Calculated properties

Within r2SCAN+rVV10, a surface Al atom (bonded to 6 Ru and 3 Al, and to Cl of the adsorbate; level with the adsorbate-free surface's top heavy atom) beside reacted SiHCl3 (split into Cl2Si (on Ru), H (on Ru) and Cl (on Al and Ru)) on bare, unpassivated (110) RuAl (areal coverage of 1.00 per square nanometer) (remark: other products may be lower) is found to have a d_min(Al–Ru) of 2.53 Å, a d_max(Al–Ru) of 2.67 Å, a smallest bond length d(Al–Al) of 2.92 Å, an Al-Al bond length (max) of 2.97 Å and an Al–Cl bond length to the adsorbate of 2.43 Å.